First-principles data

Task: estimate the hybrid DFT (HSE06) result for orthorhombic Cu2GeSe3 in Imm2, orthorhombic.
Answer: average DOS within approximately ±0.4 eV of the Fermi level 0.046 states/eV per atom

Task: estimate the r²SCAN+D3(BJ) result for triclinic AuAlClBr3 in P1, triclinic.
Answer: electron effective mass m* 0.43 m_0